According to rVV10, AsOF in Cc, No. 9 (+2% (100) biaxial strain) has a hole mass (harmonic mean over directions) of 1.458 m_e, an energy relative to the unstrained cell of 1.851 meV/atom and a mean in-plane stress, positive in tension of 0.853 GPa.

According to TASK, W3MoO12 in I4mm (-1.2% uniaxial strain along [100]) has a median energy of the optical transitions of 5.595 eV.

According to DFT (PBEsol), high cristobalite (silica) has a density of 1.941 g/cm³, a mean distance to the nearest neighbour of 1.610 Å, a lattice constant a of 7.437 Å and a shortest distance from Si to another atom of 1.610 Å. Measurements on it find a density of 2.2 g/cm³ (β-cristobalite (high), high-temperature phase) and a = 7.13 Å (high cristobalite, high-temperature cubic phase).

According to PBEsol+DMFT, Pt₄Co₄Ge in I4/mmm, No. 139 has a largest lasting moment of a d shell in the paramagnet of 1.035 μB, a largest instantaneous moment of a d shell of 1.688 μB and a mass enhancement of the quasiparticles of 2.543.